Computed values

Crystal, Symmetry, Method, Remark, Direction-averaged hole mass m_h (harmonic mean) [m0]
NbOClBr2, C2, LDA, -, 2.011
Sn2Pb2SeTe3, R3m, LDA, doubtful: the gap is so narrow that the bands may be inverted, 0.066
MgCdAl4O8, F-43m, mBEEF, doubtful, 1.125
MgPbSSe, R3m, OFR2, -, 0.311
CdCa2I6, C2/m, HLE17, -, 0.963
TiZr3N4O2, Cm, PBEsol, doubtful, 1.868
SrOCl, C2/m, MN15-L, doubtful, 5.620
KRb2Cl3, P-3m1, HLE16, doubtful, 3.270